First-principles data

monoclinic Be$_7$NbO$_9$F [P2, #3] by a learned potential, harmonic, on a structure that the potential relaxed and DFT didn't -> MLIP-predicted lowest ω$_{opt}$(Γ) (< 0 if imaginary) 71 cm⁻¹, highest zone-centre mode wavenumber from an ML force field neglecting LO/TO splitting 1082 cm⁻¹, lowest cell-doubling zone-boundary phonon frequency (MLIP, imaginary modes shown as negative) 40 cm⁻¹, wavenumber of the largest imaginary mode from a machine-learned force field (written as negative, 0 if absent) 0 cm⁻¹, phonon ω$_{max}$ (MLIP) 1137 cm⁻¹, average vibrational frequency calculated with a machine-learned force field 576 cm⁻¹